First-principles data

We ran DFT-r2SCAN on Cd3HgTe4 (Amm2) and found that its volume is 35.3 Å³ per atom.

When cubic perovskite rubidium calcium hydride (biaxially strained by +0.8% in the (001) plane) is calculated with DFT-HSE06 (remark: doubtful), the hole mass (harmonic mean over directions) is 1.786 m_e.

When Mg2TiO4 (Imma) (-1.6% biaxial strain in the (010) plane) is calculated with DFT-r2SCAN, the volume is 10.4 Å³ per atom.

When rhombohedral Y₂SiSe (R3̄m) is calculated with DFT-HSE06, the volume is 24.7 Å³ per atom.